First-principles data

Within DFT-r2SCAN, hexagonal Zn$_{2}$CoLa$_{6}$ (space group P$\bar{6}$2m) is found to have an absorption cross section per unit volume of a small sphere in water from 400 to 700 nm of 16 μm²/μm³ and an absorption cross section per unit volume of a small sphere in water from 700 to 1350 nm of 3.4 μm²/μm³.